crystal  symmetry  system  functional  result
(101)-oriented ordered HgSe₀.₅S₀.₅ surface  I-42d  terminated by half a layer of Se, with Hg beneath  r²SCAN+rVV10  averaged surface energy E_surf 0.39 J/m2; average isotropic surface stress (positive = tensile) 0.1 N/m
NdPO4  P6222  (10-10) surface, ending in 2 O over NdP and, on the other side, ending in 2 O over 2 O and Nd2P2  r2SCAN  averaged surface energy E_surf 0.62 J/m2; height of occupied surface states above the valence-band maximum (VBM) 0.42 eV; offset of the empty surface band minimum below the bulk CBM 0.14 eV; average isotropic surface stress (positive = tensile) 1.2 N/m
(110)-oriented Hf₃NbO surface  Pm-3m  HfNbO-terminated, with 2 Hf beneath and, on the other side, terminated by 2 Hf, with HfNbO beneath  r2SCAN  averaged surface energy E_surf 2.26 J/m2; average isotropic surface stress (positive = tensile) 2.0 N/m
(011)-oriented NiSnTe surface  Pmn2₁  Sn-terminated, with Te beneath and, on the other side, Sn-terminated, with 2 Ni beneath  r2SCAN  averaged surface energy E_surf 0.80 J/m2; average isotropic surface stress (positive = tensile) 0.6 N/m
La4MgCo  F-43m  (100) surface, ending in half a plane of Mg over La and, on the other side, ending in half a plane of Mg over 2 Co  r2SCAN  averaged surface energy E_surf 0.84 J/m2; average isotropic surface stress (positive = tensile) 0.2 N/m
AgInAl4Te8  C2  (001) surface, ending in half a plane of Te over Te and AgAl and, on the other side, ending in half a plane of Te over Al, Te, Te and InAl  r²SCAN+rVV10  averaged surface energy E_surf 0.56 J/m2; height of occupied surface states above the valence-band maximum (VBM) 0.36 eV; average isotropic surface stress (positive = tensile) 0.2 N/m
(0001)-oriented Ta₆CN₂ surface  P-31m  terminated by 3 Ta, with C beneath and, on the other side, terminated by 2 N, with 3 Ta beneath  r2SCAN  averaged surface energy E_surf 3.02 J/m2; average isotropic surface stress (positive = tensile) 0.1 N/m
(10-10)-oriented TmMgGa surface  P-62m  TmMgGa-terminated, with Mg beneath and, on the other side, Mg-terminated, with Ga beneath  r2SCAN  averaged surface energy E_surf 1.43 J/m2; average isotropic surface stress (positive = tensile) 0.7 N/m
ZrCuSi2  P4/nmm  (001) surface, ending in 2 Cu over Si and, on the other side, ending in Si over Zr  r2SCAN  averaged surface energy E_surf 2.05 J/m2; average isotropic surface stress (positive = tensile) 0.7 N/m
(0001)-oriented MnPdGe surface  P-62m  Pd₃Ge₂-terminated, with Mn₃Ge beneath and, on the other side, Mn₃Ge-terminated, with Pd₃Ge₂ beneath  r2SCAN  averaged surface energy E_surf 1.37 J/m2; average isotropic surface stress (positive = tensile) 0.3 N/m
BaFe2(PO4)2  P1  (001) surface, ending in half a plane of Ba over O, P and 3 O and, on the other side, ending in half a plane of Ba over O, P and 2 O  r²SCAN+U  averaged surface energy E_surf 0.69 J/m2; average isotropic surface stress (positive = tensile) -0.4 N/m
(001)-oriented Sc₅SbSe₅ surface  C2/m  Se-terminated, with Sc and Se beneath and, on the other side, Sc-terminated, with Se beneath  r2SCAN  averaged surface energy E_surf 0.79 J/m2; average isotropic surface stress (positive = tensile) 0.3 N/m
(112)-oriented Ag₂CdGeTe₄ surface  I-4  Te-terminated, with Ag₂CdGe beneath and, on the other side, terminated by 3 Te, with Ag₂CdGe beneath  r²SCAN+rVV10  averaged surface energy E_surf 0.50 J/m2; average isotropic surface stress (positive = tensile) -0.1 N/m
FeN  F-43m  (331) surface, ending in half a plane of Fe over half a plane of N and Fe and, on the other side, ending in half a plane of N over half a plane of Fe and N  r2SCAN  averaged surface energy E_surf 1.76 J/m2; average isotropic surface stress (positive = tensile) 0.7 N/m
(0001)-oriented Y₅In₃ surface  P6₃/mcm  Y₃In₃-terminated, with 2 Y beneath and, on the other side, terminated by 2 Y, with Y₃In₃ beneath  r2SCAN  averaged surface energy E_surf 1.02 J/m2; average isotropic surface stress (positive = tensile) 0.1 N/m
TbZnSn  P63/mmc  (0001) surface, ending in Tb over Zn and, on the other side, ending in Zn over Sn  r2SCAN  averaged surface energy E_surf 1.41 J/m2; average isotropic surface stress (positive = tensile) -0.4 N/m
Cu2AlSe2S  Cc  (001) surface, ending in Se2S over CuAl and, on the other side, ending in Cu over CuAl  r2SCAN  averaged surface energy E_surf 0.57 J/m2; average isotropic surface stress (positive = tensile) 0.0 N/m
(101)-oriented AgIn₃As₂Se₂ surface  P-4m2  As-terminated, with In and Se beneath and, on the other side, In-terminated, with As and Ag beneath  r²SCAN+rVV10  averaged surface energy E_surf 0.71 J/m2; average isotropic surface stress (positive = tensile) 0.3 N/m
(100)-oriented Th3P4-type Nd₃S₄ surface  -  Nd-terminated, with 2 S beneath and, on the other side, terminated by 2 S, with 2 Nd beneath  r2SCAN  averaged surface energy E_surf 0.82 J/m2; average isotropic surface stress (positive = tensile) 0.5 N/m
(110)-oriented Nb₄FeP surface  P4/mcc  terminated by 2 Nb, with Nb beneath and, on the other side, Nb-terminated, with FeP beneath  r2SCAN  averaged surface energy E_surf 2.55 J/m2; average isotropic surface stress (positive = tensile) 0.9 N/m
Ca2Ni4ZnP3  P-4m2  (001) surface, ending in half a plane of Ni over Ca and, on the other side, ending in half a plane of Ni over ZnP  r2SCAN  averaged surface energy E_surf 1.31 J/m2; average isotropic surface stress (positive = tensile) 0.7 N/m
(110)-oriented NdFe₄Al₈ surface  I4/mmm  terminated by 2 Al, with 2 Al and 2 Fe beneath and, on the other side, NdFe₂-terminated, with 2 Al beneath  r2SCAN  averaged surface energy E_surf 1.88 J/m2; average isotropic surface stress (positive = tensile) 0.9 N/m
(100)-oriented Sc₂CuAu surface  Fm-3m  CuAu-terminated, with 2 Sc beneath and, on the other side, terminated by 2 Sc, with CuAu beneath  r2SCAN  averaged surface energy E_surf 1.67 J/m2; average isotropic surface stress (positive = tensile) 0.9 N/m
(011)-oriented LiEu₂IrO₆ surface  P2₁/c  terminated by half a layer of Li, with O beneath  r2SCAN  averaged surface energy E_surf 0.98 J/m2; average isotropic surface stress (positive = tensile) 0.0 N/m
Cr3IrN  Pm-3m  (100) surface, ending in CrIr over Cr2N and, on the other side, ending in Cr2N over CrIr  r2SCAN  averaged surface energy E_surf 2.02 J/m2; average isotropic surface stress (positive = tensile) 1.4 N/m
(02-21)-oriented Sr₄RhO₆ surface  R-3c  O-terminated, with Sr₂O (out of Sr₂O₂) and O beneath and, on the other side, terminated by O (out of Sr₂O₂), with O and Sr₂Rh beneath  r2SCAN  averaged surface energy E_surf 1.19 J/m2; average isotropic surface stress (positive = tensile) 0.5 N/m
(11-21)-oriented La₃Pd₂CuIn₃ surface  P-62m  terminated by half a layer of CuIn, with 2 Pd beneath and, on the other side, terminated by half a layer of CuIn, with La beneath  r2SCAN  averaged surface energy E_surf 1.02 J/m2; average isotropic surface stress (positive = tensile) 0.9 N/m
LiVO(PO4)  Pnma  (101) surface, ending in O over half a plane of Li and VO2  r²SCAN+U  averaged surface energy E_surf 0.87 J/m2; height of occupied surface states above the valence-band maximum (VBM) 0.39 eV; offset of the empty surface band minimum below the bulk CBM 0.33 eV; average isotropic surface stress (positive = tensile) 0.0 N/m
(10-11)-oriented Y₃ScAl₈ surface  R3m  terminated by half a layer of Al, with Y, 3 Al, Y, Al and Sc beneath and, on the other side, terminated by half a layer of Al, with Y, 3 Al and Sc beneath  r2SCAN  averaged surface energy E_surf 1.39 J/m2; average isotropic surface stress (positive = tensile) 1.5 N/m
(103)-oriented Ca₂Sb surface  I4/mmm  Ca-terminated, with Ca and Sb beneath and, on the other side, Ca-terminated, with Sb beneath  r²SCAN+rVV10  averaged surface energy E_surf 0.91 J/m2; average isotropic surface stress (positive = tensile) 0.3 N/m
(101)-oriented La₄Bi₂O surface  I4/mmm  LaO-terminated, with La beneath and, on the other side, La-terminated, with Bi beneath  r²SCAN+rVV10  averaged surface energy E_surf 0.94 J/m2; average isotropic surface stress (positive = tensile) 0.9 N/m
(11-20)-oriented Ni₃S₂ surface  R32  terminated by half a layer of Ni, with 2 Ni beneath and, on the other side, terminated by half a layer of Ni, with 2 S beneath  r2SCAN  averaged surface energy E_surf 1.19 J/m2; average isotropic surface stress (positive = tensile) 0.1 N/m